Simulation summary

Compound, Space group, System, Functional, Remark, Effective mass of electrons [mₑ]
α-LiGaO2, R-3m, +1.2% uniaxial strain along [11-20], WC, -, 0.40
GeF4, -, two-dimensional structure, r2SCAN+SOC, -, 0.71
ScF3, Pnma, -, PBE, -, 3.58
ordered MoS1.25Se0.75, P3m1, -, GFN1-xTB (tight binding), doubtful: it relaxed to a cell whose proportions differ from the given one's by over 8%, 0.93
Hg2Zn2S3Se, P3m1, -, r²SCAN, doubtful: the gap is so narrow that the bands may be inverted, 0.06
ordered Mg0.5Zn0.5O, Pm, -, PBE, -, 0.26
ordered Ge1.5Si1.5N4, Pm, -, SCAN, -, 0.36
ordered ZrS1.25Se0.75, -, "two-dimensional structure, +1.6% in-plane biaxial strain", r²SCAN, doubtful, 0.50